Simulation summary

isolated neutral Cd–Bi atom pair, lowest state identified, spin-unrestricted SCF
functional: scalar-relativistic LDA
remark: unlike r2SCAN's
net number of unpaired electrons at 2.6 Å: 1

isolated neutral B–Al atom pair, lowest state identified, spin-unrestricted SCF
functional: scalar-relativistic PBE0
remark: unlike r2SCAN's
net number of unpaired electrons at 0.8 Å: 0.00

isolated neutral C–Ag atom pair, lowest state identified, spin-unrestricted SCF
functional: scalar-relativistic r2SCAN
net number of unpaired electrons at 1 Å: 3
net number of unpaired electrons at 1.1 Å: 3
net number of unpaired electrons at 1.2 Å: 3
net number of unpaired electrons at 1.3 Å: 3
net number of unpaired electrons at 1.4 Å: 3
net number of unpaired electrons at 1.5 Å: 3

isolated neutral Mo–Sn atom pair, lowest state identified, spin-unrestricted SCF
functional: scalar-relativistic CCSD(T)
remark: less sure, as one determinant describes the pair poorly; unlike r2SCAN's
net number of unpaired electrons at 1.5 Å: 2

isolated neutral Cr–I atom pair, lowest state identified, spin-unrestricted SCF
functional: scalar-relativistic MP2
remark: unlike r2SCAN's
net number of unpaired electrons at 1 Å: 1
net number of unpaired electrons at 1.1 Å: 1

isolated neutral Mg–Ba atom pair, lowest state identified, spin-unrestricted SCF
functional: scalar-relativistic r2SCAN
net number of unpaired electrons at 0.2 Å: 2
net number of unpaired electrons at 0.25 Å: 2
net number of unpaired electrons at 0.3 Å: 2
net number of unpaired electrons at 0.35 Å: 2
net number of unpaired electrons at 0.4 Å: 2
net number of unpaired electrons at 0.45 Å: 2

isolated neutral C–Mo atom pair, lowest state identified, spin-unrestricted SCF
functional: scalar-relativistic ωB97M-V
remark: unlike r2SCAN's
net number of unpaired electrons at 0.7 Å: 0.00

isolated neutral Ru–Os atom pair, lowest state identified, spin-unrestricted SCF
functional: scalar-relativistic CCSD(T)
remark: unlike r2SCAN's
net number of unpaired electrons at 1.6 Å: 0.00
net number of unpaired electrons at 1.8 Å: 0.00
net number of unpaired electrons at 2 Å: 0.00

isolated neutral Xe–Pb atom pair, lowest state identified, spin-unrestricted SCF
functional: scalar-relativistic LDA
remark: unlike r2SCAN's
net number of unpaired electrons at 0.6 Å: 2

an isolated pair of neutral B and Ti atoms, lowest electronic state found, spin-unrestricted
functional: scalar-relativistic r2SCAN
net number of unpaired electrons at 0.8 Å: 1
net number of unpaired electrons at 0.9 Å: 1
net number of unpaired electrons at 1 Å: 1
net number of unpaired electrons at 1.1 Å: 1
net number of unpaired electrons at 1.2 Å: 1
net number of unpaired electrons at 1.3 Å: 1

an isolated pair of neutral N and Hg atoms, lowest electronic state found, spin-unrestricted
functional: scalar-relativistic LDA
remark: unlike r2SCAN's
net number of unpaired electrons at 1.8 Å: 1

isolated neutral Cl–Re atom pair, lowest state identified, spin-unrestricted SCF
functional: scalar-relativistic r2SCAN
net number of unpaired electrons at 0.7 Å: 2
net number of unpaired electrons at 0.8 Å: 2
net number of unpaired electrons at 0.9 Å: 2
net number of unpaired electrons at 1 Å: 2
net number of unpaired electrons at 1.1 Å: 0.00
net number of unpaired electrons at 1.2 Å: 0.00

an isolated pair of neutral Li and Be atoms, lowest electronic state found, spin-unrestricted
functional: scalar-relativistic r2SCAN
net number of unpaired electrons at 0.25 Å: 3
net number of unpaired electrons at 0.3 Å: 3
net number of unpaired electrons at 0.35 Å: 3
net number of unpaired electrons at 0.4 Å: 3
net number of unpaired electrons at 0.45 Å: 3
net number of unpaired electrons at 0.5 Å: 3

isolated neutral C–Mg atom pair, lowest state identified, spin-unrestricted SCF
functional: scalar-relativistic MP2
remark: unlike r2SCAN's
net number of unpaired electrons at 1.1 Å: 0.00

isolated neutral P–Pd atom pair, lowest state identified, spin-unrestricted SCF
functional: scalar-relativistic CCSD(T)
remark: unlike r2SCAN's
net number of unpaired electrons at 0.3 Å: 1
net number of unpaired electrons at 1.5 Å: 1
net number of unpaired electrons at 1.6 Å: 1
net number of unpaired electrons at 1.8 Å: 1

isolated neutral S–Os atom pair, lowest state identified, spin-unrestricted SCF
functional: scalar-relativistic r2SCAN
net number of unpaired electrons at 0.3 Å: 2
net number of unpaired electrons at 0.35 Å: 2
net number of unpaired electrons at 0.4 Å: 2
net number of unpaired electrons at 0.45 Å: 2
net number of unpaired electrons at 0.5 Å: 2
net number of unpaired electrons at 0.6 Å: 2